Task: estimate the r2SCAN-D4//rev-vdW-DF2 result for solid Dy(thd)3(bipy) (molecular crystal, space group P-1, 2 formula units per primitive cell) (remark: the same calculation in rev-vdW-DF2 missed its lab check on differences between like compounds).
Answer: electronic sublimation energy (no vibrational corrections) 181.8 kJ/mol, ΔH_subl at T = 298 K 177.5 kJ/mol and van der Waals (D4) contribution to the static-lattice sublimation energy 138.1 kJ/mol

Q: What does r2SCAN-D4//rev-vdW-DF2 give for solid V(C12H18N)2 (C12H18N has SMILES c1c[cH-]c(CCN2CCCCC2)c1) (molecular crystal, space group P21/c, 2 formula units per primitive cell) (remark: the same calculation in rev-vdW-DF2 missed its lab check on differences between like compounds)?
A: The electronic sublimation energy (no vibrational corrections) is 140.7 kJ/mol, the sublimation enthalpy at 298 K from the static energy with a −2RT correction is 135.7 kJ/mol and the van der Waals (D4) contribution to the static-lattice sublimation energy is 92.5 kJ/mol.

Task: estimate the rev-vdW-DF2 result for solid Re(C5H4I)(CO)3 (C5H4I has SMILES Ic1cc[cH-]c1) (molecular crystal, space group P212121, 4 formula units per primitive cell) (remark: this method missed its lab check on differences between like compounds; this functional's sublimation energies depend on the pseudopotentials).
Answer: electronic sublimation energy (no vibrational corrections) 100.9 kJ/mol, ΔH_subl at T = 298 K 95.7 kJ/mol, rigid-molecule static sublimation energy (in-crystal molecular geometry) 102.2 kJ/mol and negative of the intramolecular strain energy in the crystal -1.3 kJ/mol

Q: What does r2SCAN+rVV10//rev-vdW-DF2 give for solid Fe(C7H7O2)2 (C7H7O2 has SMILES COC([O-])=C1C=CC=C1) (molecular crystal, space group C2/c, 4 formula units per primitive cell) (remark: the same calculation in rev-vdW-DF2 missed its lab check on differences between like compounds)?
A: The electronic sublimation energy (no vibrational corrections) is 134.5 kJ/mol and the sublimation enthalpy at 298 K from the static energy with a −2RT correction is 129.5 kJ/mol.

Task: estimate the r2SCAN-D4//rev-vdW-DF2 result for solid Dy(bipy)(hfac)3 (molecular crystal, space group P21/c, 8 formula units per primitive cell, an ordered model of a disordered crystal) (remark: the same calculation in rev-vdW-DF2 missed its lab check on differences between like compounds).
Answer: electronic sublimation energy (no vibrational corrections) 161.3 kJ/mol, sublimation enthalpy at 298 K from the static energy with a −2RT correction 156.3 kJ/mol and van der Waals (D4) contribution to the static-lattice sublimation energy 104.5 kJ/mol

Q: What does PBE0-D4//rev-vdW-DF2 give for solid Fe(C5H4Cl)2 (C5H4Cl has SMILES Clc1cc[cH-]c1) (molecular crystal, space group C2/c, 2 formula units per primitive cell) (remark: the same calculation in rev-vdW-DF2 missed its lab check on differences between like compounds)?
A: The electronic sublimation energy (no vibrational corrections) is 88.7 kJ/mol, the ΔH_subl at T = 298 K is 83.2 kJ/mol and the van der Waals (D4) contribution to the static-lattice sublimation energy is 96.3 kJ/mol.

Task: estimate the r2SCAN-D4//rev-vdW-DF2 result for the sublimation 1/2 In2(C8H15N2)2(Me)4(s) → InC10H21N2(g) (C8H15N2 has SMILES CC(C)(C)N=C1CCC[N-]1) (molecular crystal, space group P21/c, 4 formula units per primitive cell, hypothetical packing copied from the Al analogue) (remark: the same calculation in rev-vdW-DF2 missed its lab check on differences between like compounds; the real compound may be bridged, and far less volatile).
Answer: electronic sublimation energy (no vibrational corrections) 102.5 kJ/mol and sublimation enthalpy at 298 K from the static energy with a −2RT correction 97.5 kJ/mol

Task: estimate the rev-vdW-DF2 result for the sublimation 1/2 Os2(C5Me5)2H4(s) → OsC10H17(g) (molecular crystal, space group P2/c, 2 formula units per primitive cell) (remark: this method missed its lab check on differences between like compounds; this functional's sublimation energies depend on the pseudopotentials).
Answer: electronic sublimation energy (no vibrational corrections) 324.8 kJ/mol and ΔH_subl at T = 298 K 318.2 kJ/mol

Q: What does PBE0-D4//rev-vdW-DF2 give for solid C7H16BN (SMILES [BH3-][N+]12CCC(CC1)CC2) (molecular crystal, space group P213, 4 formula units per primitive cell) (remark: the same calculation in rev-vdW-DF2 missed its lab check on differences between like compounds)?
A: The electronic sublimation energy (no vibrational corrections) is 84.1 kJ/mol, the ΔH_subl at T = 298 K is 78.9 kJ/mol and the van der Waals (D4) contribution to the static-lattice sublimation energy is 65.1 kJ/mol.

Q: What does rev-vdW-DF2 give for the sublimation Zn4(C5H9O)4(Et)4(s) → Zn4(C5H9O)4(Et)4(g) (C5H9O has SMILES [O-]CC1CCC1) (molecular crystal, space group I41/a, 2 formula units per primitive cell) (remark: this method missed its lab check on differences between like compounds; this functional's sublimation energies depend on the pseudopotentials)?
A: The electronic sublimation energy (no vibrational corrections) is 197.2 kJ/mol, the ΔH_subl at T = 298 K is 193.7 kJ/mol, the rigid-molecule static sublimation energy (in-crystal molecular geometry) is 217.5 kJ/mol and the negative of the intramolecular strain energy in the crystal is -20.3 kJ/mol.

Task: estimate the rev-vdW-DF2 result for solid Os(C9H12)(C6H10)(CO) (C9H12 has SMILES C1=CC2CC=CC(C1)C2, C6H10 has SMILES C=C(C)C(=C)C) (molecular crystal, space group P-1, 2 formula units per primitive cell, hypothetical packing copied from the Ru analogue) (remark: this method missed its lab check on differences between like compounds; this functional's sublimation energies depend on the pseudopotentials).
Answer: electronic sublimation energy (no vibrational corrections) 111.9 kJ/mol, ΔH_subl at T = 298 K 107.8 kJ/mol, rigid-molecule static sublimation energy (in-crystal molecular geometry) 114.0 kJ/mol and negative of the intramolecular strain energy in the crystal -2.1 kJ/mol

Q: What does r2SCAN-D4//rev-vdW-DF2 give for solid W(C11H19N2)2(NtBu)O (C11H19N2 has SMILES CC(C)(C)c1cc(C(C)(C)C)[n-]n1) (molecular crystal, space group P-1, 2 formula units per primitive cell, hypothetical packing copied from the Mo analogue) (remark: the same calculation in rev-vdW-DF2 missed its lab check on differences between like compounds)?
A: The electronic sublimation energy (no vibrational corrections) is 140.6 kJ/mol, the sublimation enthalpy at 298 K from the static energy with a −2RT correction is 135.6 kJ/mol and the van der Waals (D4) contribution to the static-lattice sublimation energy is 105.0 kJ/mol.

Task: estimate the rev-vdW-DF2 result for solid Gd(C10H10F7O2)3(bipy) (C10H10F7O2 has SMILES CC(C)(C)C(=O)C=C([O-])C(F)(F)C(F)(F)C(F)(F)F) (molecular crystal, space group P21/c, 4 formula units per primitive cell, hypothetical packing copied from the Dy analogue) (remark: this method missed its lab check on differences between like compounds; this functional's sublimation energies depend on the pseudopotentials).
Answer: electronic sublimation energy (no vibrational corrections) 193.4 kJ/mol, sublimation enthalpy at 298 K from the static energy with a −2RT correction 188.5 kJ/mol, rigid-molecule static sublimation energy (in-crystal molecular geometry) 215.7 kJ/mol and negative of the intramolecular strain energy in the crystal -22.3 kJ/mol

Q: What does PBE0-D4//rev-vdW-DF2 give for solid Y(hmds)(C10H9)2 (C10H9 has SMILES Cc1cc2cccc[c-]2c1) (molecular crystal, space group P21/c, 4 formula units per primitive cell, hypothetical packing copied from the Gd analogue) (remark: the same calculation in rev-vdW-DF2 missed its lab check on differences between like compounds)?
A: The electronic sublimation energy (no vibrational corrections) is 128.3 kJ/mol, the sublimation enthalpy at 298 K from the static energy with a −2RT correction is 123.3 kJ/mol and the van der Waals (D4) contribution to the static-lattice sublimation energy is 153.5 kJ/mol.

Task: estimate the PBE0-D4//rev-vdW-DF2 result for solid Mn(C5H4I)(CO)3 (C5H4I has SMILES Ic1cc[cH-]c1) (molecular crystal, space group P212121, 4 formula units per primitive cell) (remark: the same calculation in rev-vdW-DF2 missed its lab check on differences between like compounds).
Answer: electronic sublimation energy (no vibrational corrections) 89.4 kJ/mol, ΔH_subl at T = 298 K 84.3 kJ/mol and van der Waals (D4) contribution to the static-lattice sublimation energy 90.4 kJ/mol

Task: estimate the r2SCAN-D4//rev-vdW-DF2 result for solid La(C2H12B2N)3(thf) (C2H12B2N has SMILES [BH3-][N+]([BH3-])(C)C) (molecular crystal, space group Pca21, 8 formula units per primitive cell, hypothetical packing copied from the Nd analogue, an ordered model of a disordered crystal) (remark: the same calculation in rev-vdW-DF2 missed its lab check on differences between like compounds).
Answer: electronic sublimation energy (no vibrational corrections) 117.7 kJ/mol, sublimation enthalpy at 298 K from the static energy with a −2RT correction 112.8 kJ/mol and van der Waals (D4) contribution to the static-lattice sublimation energy 80.9 kJ/mol

Task: estimate the r2SCAN-D4//rev-vdW-DF2 result for the sublimation Pb2(hmds)2(OiPr)2(s) → Pb2(hmds)2(OiPr)2(g) (molecular crystal, space group P-1, 1 formula unit per primitive cell) (remark: the same calculation in rev-vdW-DF2 missed its lab check on differences between like compounds).
Answer: electronic sublimation energy (no vibrational corrections) 134.3 kJ/mol, ΔH_subl at T = 298 K 132.0 kJ/mol and van der Waals (D4) contribution to the static-lattice sublimation energy 101.0 kJ/mol

Task: estimate the r2SCAN+rVV10//rev-vdW-DF2 result for the sublimation 1/2 In2(tBu)4(C2H6NO)2(s) → InC10H24NO(g) (C2H6NO has SMILES CN(C)[O-]) (molecular crystal, space group P-1, 2 formula units per primitive cell, hypothetical packing copied from the Ga analogue) (remark: the same calculation in rev-vdW-DF2 missed its lab check on differences between like compounds; the real compound may be bridged, and far less volatile).
Answer: electronic sublimation energy (no vibrational corrections) 158.7 kJ/mol and sublimation enthalpy at 298 K from the static energy with a −2RT correction 153.7 kJ/mol

Q: What does rev-vdW-DF2 give for the sublimation 1/3 Al3(CH2SiMe3)6H3(s) → AlC8H23Si2(g) (CH2SiMe3 has SMILES C[Si](C)(C)[CH2-]) (molecular crystal, space group P21/c, 4 formula units per primitive cell, an ordered model of a disordered crystal) (remark: this method missed its lab check on differences between like compounds; this functional's sublimation energies depend on the pseudopotentials)?
A: The electronic sublimation energy (no vibrational corrections) is 150.9 kJ/mol and the sublimation enthalpy at 298 K from the static energy with a −2RT correction is 146.0 kJ/mol.

Q: What does PBE0-D4//rev-vdW-DF2 give for solid Pt(cod)(C4F9)2 (C4F9 has SMILES F[C-](F)C(F)(F)C(F)(F)C(F)(F)F) (molecular crystal, space group P-1, 4 formula units per primitive cell) (remark: the same calculation in rev-vdW-DF2 missed its lab check on differences between like compounds)?
A: The electronic sublimation energy (no vibrational corrections) is 113.0 kJ/mol, the sublimation enthalpy at 298 K from the static energy with a −2RT correction is 108.1 kJ/mol and the van der Waals (D4) contribution to the static-lattice sublimation energy is 111.5 kJ/mol.

Task: estimate the rev-vdW-DF2 result for solid C12H28GeN2S2Se (SMILES CN(C)CC(C)(C)[S][Ge]1([Se-])[S]C(C)(C)C[N+]1(C)C) (molecular crystal, space group P21/c, 4 formula units per primitive cell) (remark: this method missed its lab check on differences between like compounds; this functional's sublimation energies depend on the pseudopotentials).
Answer: electronic sublimation energy (no vibrational corrections) 141.9 kJ/mol, sublimation enthalpy at 298 K from the static energy with a −2RT correction 137.0 kJ/mol, rigid-molecule static sublimation energy (in-crystal molecular geometry) 148.3 kJ/mol and negative of the intramolecular strain energy in the crystal -6.3 kJ/mol

Task: estimate the r2SCAN+rVV10//rev-vdW-DF2 result for the sublimation 1/2 Bi2(Et)4(s) → BiC4H10(g) (molecular crystal, space group P21/c, 2 formula units per primitive cell) (remark: the same calculation in rev-vdW-DF2 missed its lab check on differences between like compounds).
Answer: electronic sublimation energy (no vibrational corrections) 135.7 kJ/mol and ΔH_subl at T = 298 K 131.0 kJ/mol

Q: What does r2SCAN-D4//rev-vdW-DF2 give for the sublimation Hf2(thd)2(OiPr)6(s) → Hf2(thd)2(OiPr)6(g) (molecular crystal, space group P-1, 1 formula unit per primitive cell, an ordered model of a disordered crystal) (remark: the same calculation in rev-vdW-DF2 missed its lab check on differences between like compounds)?
A: The electronic sublimation energy (no vibrational corrections) is 167.5 kJ/mol, the ΔH_subl at T = 298 K is 165.8 kJ/mol and the van der Waals (D4) contribution to the static-lattice sublimation energy is 125.4 kJ/mol.

Task: estimate the rev-vdW-DF2 result for solid Gd(C5H4SiMe3)3 (C5H4SiMe3 has SMILES C[Si](C)(C)c1cc[cH-]c1) (molecular crystal, space group Pbca, 8 formula units per primitive cell) (remark: this method missed its lab check on differences between like compounds; this functional's sublimation energies depend on the pseudopotentials).
Answer: electronic sublimation energy (no vibrational corrections) 156.5 kJ/mol, sublimation enthalpy at 298 K from the static energy with a −2RT correction 151.6 kJ/mol, rigid-molecule static sublimation energy (in-crystal molecular geometry) 165.3 kJ/mol and negative of the intramolecular strain energy in the crystal -8.8 kJ/mol

Task: estimate the r2SCAN+rVV10//rev-vdW-DF2 result for the sublimation 1/2 Al2(C8H18As)2(Et)4(s) → AlAsC12H28(g) (C8H18As has SMILES CC(C)(C)[As-]C(C)(C)C) (molecular crystal, space group P2/c, 2 formula units per primitive cell, hypothetical packing copied from the In analogue) (remark: the same calculation in rev-vdW-DF2 missed its lab check on differences between like compounds).
Answer: electronic sublimation energy (no vibrational corrections) 190.5 kJ/mol and sublimation enthalpy at 298 K from the static energy with a −2RT correction 185.5 kJ/mol

Q: What does rev-vdW-DF2 give for the sublimation 1/2 Zn2(C9H20N3)2(hmds)2(s) → ZnC15H38N4Si2(g) (C9H20N3 has SMILES CCN(CC)C(=[N-])N(CC)CC) (molecular crystal, space group P-1, 2 formula units per primitive cell) (remark: this method missed its lab check on differences between like compounds; this functional's sublimation energies depend on the pseudopotentials)?
A: The electronic sublimation energy (no vibrational corrections) is 184.0 kJ/mol and the sublimation enthalpy at 298 K from the static energy with a −2RT correction is 179.1 kJ/mol.

Task: estimate the PBE0-D4//rev-vdW-DF2 result for solid Fe(C5H4tBu)(P5) (molecular crystal, space group Pnma, 12 formula units per primitive cell) (remark: the same calculation in rev-vdW-DF2 missed its lab check on differences between like compounds).
Answer: electronic sublimation energy (no vibrational corrections) 111.6 kJ/mol, sublimation enthalpy at 298 K from the static energy with a −2RT correction 106.7 kJ/mol and van der Waals (D4) contribution to the static-lattice sublimation energy 120.4 kJ/mol

Q: What does rev-vdW-DF2 give for the sublimation Ga2(CH2SiMe3)4(OSiMe3)2(s) → Ga2(CH2SiMe3)4(OSiMe3)2(g) (CH2SiMe3 has SMILES C[Si](C)(C)[CH2-]) (molecular crystal, space group P-1, 2 formula units per primitive cell, hypothetical packing copied from the In analogue) (remark: this method missed its lab check on differences between like compounds; this functional's sublimation energies depend on the pseudopotentials)?
A: The electronic sublimation energy (no vibrational corrections) is 160.9 kJ/mol, the sublimation enthalpy at 298 K from the static energy with a −2RT correction is 156.0 kJ/mol, the rigid-molecule static sublimation energy (in-crystal molecular geometry) is 167.3 kJ/mol and the negative of the intramolecular strain energy in the crystal is -6.4 kJ/mol.

Task: estimate the PBE0-D4//rev-vdW-DF2 result for solid In(C13H25N2)(C4H9)2 (C13H25N2 has SMILES CC(=CC(C)=NC(C)(C)C)[N-]C(C)(C)C, C4H9 has SMILES [CH2-]C(C)C) (molecular crystal, space group P21/c, 4 formula units per primitive cell, hypothetical packing copied from the Al analogue) (remark: the same calculation in rev-vdW-DF2 missed its lab check on differences between like compounds).
Answer: electronic sublimation energy (no vibrational corrections) 110.6 kJ/mol, sublimation enthalpy at 298 K from the static energy with a −2RT correction 105.7 kJ/mol and van der Waals (D4) contribution to the static-lattice sublimation energy 132.9 kJ/mol

Task: estimate the r2SCAN-D4//rev-vdW-DF2 result for solid Be4(NO3)6O (molecular crystal, space group Pa-3, 8 formula units per primitive cell) (remark: the same calculation in rev-vdW-DF2 missed its lab check on differences between like compounds).
Answer: electronic sublimation energy (no vibrational corrections) 125.2 kJ/mol, ΔH_subl at T = 298 K 120.3 kJ/mol and van der Waals (D4) contribution to the static-lattice sublimation energy 69.8 kJ/mol

Q: What does PBE0-D4//rev-vdW-DF2 give for solid C12H24B2O4 (SMILES CC1(C)OB(B2OC(C)(C)C(C)(C)O2)OC1(C)C) (molecular crystal, space group P21/c, 2 formula units per primitive cell, an ordered model of a disordered crystal) (remark: the same calculation in rev-vdW-DF2 missed its lab check on differences between like compounds)?
A: The electronic sublimation energy (no vibrational corrections) is 92.3 kJ/mol, the ΔH_subl at T = 298 K is 88.2 kJ/mol and the van der Waals (D4) contribution to the static-lattice sublimation energy is 98.1 kJ/mol.

Task: estimate the rev-vdW-DF2 result for the sublimation 1/2 Al2(C5H10N)2(Me)4(s) → AlC7H16N(g) (C5H10N has SMILES [NH-]C1CCCC1) (molecular crystal, space group P41212, 4 formula units per primitive cell) (remark: this method missed its lab check on differences between like compounds; this functional's sublimation energies depend on the pseudopotentials).
Answer: electronic sublimation energy (no vibrational corrections) 180.8 kJ/mol and ΔH_subl at T = 298 K 174.6 kJ/mol